Computed values

According to r²SCAN+rVV10, the Fm-3m Cu (100)/Cmcm CaSO4 (010) interface has a shortest distance across of 2.24 Å and an interface dipole of 0.75 eV. According to r²SCAN+rVV10 with HSE06 band edges, P21/c ZrO2(11-1) on P21/c TaON(11-1) has a valence offset (film less substrate) of -1.18 eV and a conduction offset (film less substrate) of 0.94 eV. According to r²SCAN+rVV10, the P42/mnm MoO2 (100)/Fm-3m Ir (111) interface has a work of separation of 2.39 J/m², a shortest distance across of 2.04 Å and a contact potential of 0.59 eV. At the r²SCAN+rVV10 with HSE06 band edges level, I-4 Ti3Ge (100)/Pmc21 AlInN2 (010) [wurtzite (10-10)] (remark: this method failed a lab check: a barrier's change between two metals on one substrate) shows an electron barrier of 0.67 eV and a hole barrier of 1.84 eV.